When grain-boundary Mn in fcc Rh, S11 (113)[11̄0] symmetric tilt boundary (A = 0.84 nm² per solute) is calculated with DFT (PBEsol) (remark: the same calculation in r2SCAN missed its lab check), the ΔE_seg for the most stable segregation site, bulk Rh substitutional reference (negative = attractive) is -0.05 eV.